DFT results

r²SCAN+rVV10 predicts that cubic Ge(100) with a cubic TiW(100) [bcc (100)] overlayer has a minimum interfacial distance of 2.44 Å and an interface dipole Δ of -0.65 eV.
r²SCAN+rVV10 predicts that tetragonal AlGaAs2(100) [zincblende (110)] with a cubic MgSe(100) overlayer has a work of separation of 0.73 J/m^2, a minimum interfacial distance of 2.60 Å and an interface dipole Δ of -1.51 eV.
r²SCAN+rVV10 predicts that tetragonal AlGaAs2(100) [zincblende (110)] with a L21 Co2FeAl(110) overlayer has a minimum interfacial distance of 2.29 Å and an interface dipole Δ of 0.38 eV.
DFT-r2SCAN predicts that largely disordered Hf3Ba on amorphous ZrO2 with 2 O/nm² between them (remark: a learned potential made the glass; this method failed its lab check) has an effective work function of 3.667 eV.
DFT-r2SCAN predicts that a crystalline Hf gate on amorphous HfO2 (remark: a learned potential made the glass) has a vacuum work function of the separated metal slab of 4.163 eV and an unrelaxed interfacial separation energy per unit area of 4.254 J/m^2.
r²SCAN+rVV10 predicts that TiN(001) in contact with SrO(001) has a vertical distance across the interface of 2.45 Å.
r²SCAN+rVV10 with HSE06 band edges gives monoclinic Ta2O5(100) grown on chalcopyrite CaGeN2(100) a valence band offset Ev(film) − Ev(substrate) of -1.61 eV and a conduction band offset Ec(film) − Ec(substrate) of -0.94 eV.
r²SCAN+rVV10 with HSE06 band edges gives orthorhombic ZnGeN2(100) grown on orthorhombic Zn2SnO4(101) [spinel (111)] a valence band offset Ev(film) − Ev(substrate) of 1.09 eV and a conduction band offset Ec(film) − Ec(substrate) of 1.54 eV.
HSE06 + spin-orbit coupling predicts that the Ga0.3125Al0.6875N–Ga0.5625Al0.4375N heterointerface, pseudomorphic on AlN(0001) has a conduction band offset Ec(second layer) − Ec(first layer) of -0.343 eV, a calculated Eg(first layer) of 4.797 eV and a calculated Eg(second layer) of 4.265 eV.
HSE06 + spin-orbit coupling predicts that Ge/ZnS0.25Se0.75 on Ge(110) has a valence band offset Ev(first layer) − Ev(second layer) of 1.630 eV, a calculated Eg(first layer) of 0.716 eV and a calculated Eg(second layer) of 2.370 eV.
r²SCAN+rVV10 gives cubic LaMg(100) with a η′-Cu6Sn5(001) overlayer a work of separation of 2.40 J/m^2, a minimum interfacial distance of 2.78 Å and a work function of the film minus that of the substrate of 1.98 eV.
r²SCAN with HSE06 band edges gives Pd2Si on AlGaN2(000-1) (remark: this method failed its lab check) a φBn of 2.81 eV and a φBp of 1.37 eV.
r²SCAN+rVV10 with HSE06 band edges predicts that cubic V3Si(111) on a hexagonal InGaO3(0001) substrate (remark: this method failed a lab check: a barrier's change between two metals on one substrate) has a φBn of -0.27 eV and a φBp of 3.57 eV.
r²SCAN+rVV10 gives In(101) on Ta-ended Ta2N(10−11) (ε-Fe2N structure) a work of separation of 3.12 J/m^2, a Wad (capped at 2γ_metal) of 1.03 J/m^2, a wetting angle θ of 0 deg and a vertical distance across the interface of 1.53 Å.
HSE06 + spin-orbit coupling predicts that the ZnSe–GaP0.1875As0.8125 heterointerface, pseudomorphic on Ge(110) (remark: this method failed a lab check: barrier for electrons) has a conduction band offset Ec(second layer) − Ec(first layer) of 0.008 eV.
r²SCAN+rVV10 with HSE06 band edges predicts that cubic CuI(100) grown on tetragonal AlInAs2(001) [zincblende (100)], lattice match 4 (remark: not checked against measurements) has a valence band offset Ev(film) − Ev(substrate) of 0.37 eV and a conduction band offset Ec(film) − Ec(substrate) of 1.53 eV.